First-principles data

ordered Mg0.4Zn0.6S0.8Te0.2 (R3m, rhombohedral), (11-20) facet, slab thickness = 3.9 Å by HSE06 → ionization energy 6.48 eV
TmVO4 (I41/a, tetragonal), (001) facet, slab thickness = 5.5 Å by N12 → ionization energy 7.24 eV
tetragonal Pt3Al (P4/mbm, tetragonal), Mg at the Al position (Mg_Al), 1 out of 8 by HSE06 → energy of substitution 0.80 eV
SrMgPd2Ga (I-4m2), neutral Pd vacancy, 25-atom cell, from the pure elements by LDA (remark: doubtful: it includes the strain energy of another functional's geometry) → formation energy 1.58 eV
Hf2MnRh (P4/mmm, tetragonal) by HSE06 → computed VBM–CBM gap 0.00 eV
α-quartz GeO2 (P3121, trigonal), Mn at the Ge position (Mn_Ge), 1 out of 9 by DD-r²SCANH → computed widest gap in the density of states around E_F 5.220 eV, computed E_LUMO − E_HOMO 5.220 eV, net magnetic moment of the simulation cell (spin only) 3 μB, maximum local spin moment 2.623 μB; vs lab value: undoped GeO2 (hexagonal, quartz type, P3121): band gap = 6.6 eV
Ba2MgBi2 (Cmc21, orthorhombic), (100) facet, slab thickness = 9.9 Å by HSE06 → ionization energy 3.66 eV
Sc2AsSb (P63/mmc), Te substituting for Sb, 1 in 8 by r²SCAN → unit-cell parameter a 3.999 angstrom, length of lattice vector c 13.29 angstrom, mean dopant–neighbour distance over the 6 closest atoms 2.975 angstrom, volumetric strain based on volume per atom -0.089 %